{"compound": "monoclinic P21/c ZrO2 co-doped with Ba (6.25%) and Mo (6.25%) on the cation sublattice", "system": "fully relaxed Zr28Ba2Mo2O64 supercell, one special quasi-random structure", "method": "GGA-PBEsol", "mean static relative permittivity at constant strain": 25.7, "minimum principal static dielectric constant (clamped, constant strain)": 20.8, "intermediate principal static dielectric constant (strain-clamped)": 27.0, "greatest principal value of the static relative permittivity tensor at zero strain change": 29.1}
{"compound": "reaction Mo(N(CH3)2)4(g) + 4 O2(g) → Mo(s) + 8 CO(g) + 12 H2(g) + 2 N2(g)", "method": "r²SCAN+rVV10//rev-vdW-DF2", "remark": "this method missed its lab check, putting depositions too far uphill", "E_elec(products) − E_elec(reactants) [eV]": -1.57, "ΔrG at 200 °C, pi = 1 bar for every gas [eV]": -15.34, "ΔrG at 300 °C, pi = 1 bar for every gas [eV]": -17.62, "ΔrG at 400 °C, pi = 1 bar for every gas [eV]": -19.93}
{"compound": "CH3CCH* ⟶ CH2CCH* + H* at the Si-terminated (011) facet of IrSi (lattice constants b < a < c)", "method": "rev-vdW-DF2", "remark": "this method missed its lab check", "activation energy (Ea) relative to the adsorbed reactant state [eV]": 0.98, "ETS − E(gas-phase reactant) [eV]": -1.17}
{"compound": "amorphous SiO2 surface with OH at an areal density of 4.1 nm⁻²", "system": "Hf atom (in a molecule with no bond to the surface; bonded to 3 N and 5 C) of intact adsorbed HfCp(NMe2)3, θ = 0.69 nm⁻²", "method": "HSE06 ΔSCF on r²SCAN+rVV10 geometries", "remark": "not checked against measurements; one small patch, and a learned potential made the glass; the surface is metastable, as it has a lower form; at best metastable, as a reacted form is lower; less sure for a transition metal in a compound", "Hf 4f7/2 core-electron binding energy shift (ΔCEBE) from Hf attached to 3 N and 5 C in gaseous (C5H5)Hf[N(CH3)2]3 [eV]": 0.90}